Computed values

r²SCAN+rVV10 gives the (103) surface of W3Si4 (space group I4/mmm) a work function of 5.04 eV. r2SCAN gives a (114)-oriented tetragonal intermetallic NbNi₁₂Ga₃ surface (space group P4/mmm, No. 123) a work function of 4.88 eV. r2SCAN gives a (013)-oriented orthorhombic strontium copper germanide Sr₃Cu₄Ge₄ surface (space group Immm, No. 71) a work function of 2.99 eV. r²SCAN+rVV10 predicts that a (103)-oriented tetragonal hafnium aluminum phosphide Hf₄AlP surface (space group I422, No. 97) has a work function of 3.87 eV. r2SCAN predicts that a (011̄)-oriented triclinic intermetallic Mn₄Al₁₁ surface (space group P1̄, No. 2) has a work function of 4.36 eV. r2SCAN gives the (110) surface of Sc6Mg2N (space group Fm-3m) a work function of 3.46 eV. r2SCAN gives a (010)-oriented orthorhombic intermetallic Mg₂Rh₃Al surface (space group Cmmm, No. 65) a work function of 4.22 eV. r²SCAN+rVV10 gives a (110)-oriented orthorhombic silver telluride AgTe₅ surface (space group Cmcm, No. 63) a work function of 4.79 eV. r2SCAN gives the (0001) surface of Sm2FeIr3 (space group R-3m) a work function of 2.66 eV. r2SCAN gives the (100) surface of HfZrOs2 (space group Fm-3m) a work function of 3.40 eV. r2SCAN predicts that the (211) surface of Hf4NiGa (space group P4/mcc) has a work function of 4.15 eV. PBEsol predicts that the (101) surface of Sr2PdSn6 (space group Cmce) has a work function of 3.38 eV. r2SCAN gives a (0001)-oriented rhombohedral palladium mercury lead selenide Pd₃HgPbSe₂ surface (space group R3̄m, No. 166) a work function of 4.73 eV. r2SCAN gives a (111)-oriented tetragonal intermetallic HfRhCu₂ surface (space group I4/mmm, No. 139) a work function of 4.32 eV. r²SCAN+rVV10 gives the (20-1) surface of NaAu2Sb2 (space group C2/m) a work function of 3.63 eV. r²SCAN+rVV10 gives a (100)-oriented Cr3Si-type Mo₃Os surface a work function of 4.59 eV. r2SCAN gives a (001)-oriented monoclinic magnesium iridium germanide Mg₂IrGe₂ surface (space group C2/m, No. 12) a work function of 4.23 eV. r2SCAN predicts that a (101̄0)-oriented hexagonal zirconium aluminum telluride Zr₆AlTe₂ surface (space group P6̄2m, No. 189) has a work function of 3.60 eV. r2SCAN gives the (201) surface of La2MgNi2 (space group P4/mbm) (no spin) a work function of 2.96 eV. r2SCAN predicts that a (100) slab of purple plague (AuAl₂) (space group Fm3̄m, No. 225) has a work function of 4.53 eV. r2SCAN gives a (210)-oriented orthorhombic scandium bismuth telluride Sc₂BiTe surface (space group Pbcm, No. 57) a work function of 4.16 eV. r²SCAN+rVV10 gives the (010) surface of Hf3CuO (space group Cmcm) a work function of 3.78 eV. r2SCAN predicts that the (112) surface of ScNiP (space group Pnma) (no spin) has a work function of 3.86 eV. r2SCAN gives a (041)-oriented orthorhombic intermetallic Sr₃Au₃Al₂ surface (space group Cmcm, No. 63) a work function of 2.59 eV.